crystal; symmetry; functional; result; measured
V5NiPt4; P4/mmm; DFT-r2SCAN; formation energy -0.53 eV/atom; -
Gd3MnI3; P21/m; r²SCAN+rVV10; "electrons per atom (filled shells, Gd 5d) 2.2; band centre from the Fermi level (filled shells, Gd 5d) -2.49 eV; electrons per atom (filled shells, Gd 4f) 7.0; band centre from the Fermi level (filled shells, Gd 4f) -6.13 eV; electrons per atom (filled shells, Mn 3d) 5.6; band centre from the Fermi level (filled shells, Mn 3d) -2.71 eV"; -
CH7F5N4Zr; Pnma; r²SCAN+rVV10; distance to the next valence band 0.00 eV; -
TlMo3Se3; P6_3/m; DFT-HSE06; theoretical band gap 0.00 eV; band gap = 0 eV (Fe3Te3Tl type, a metal, no gap)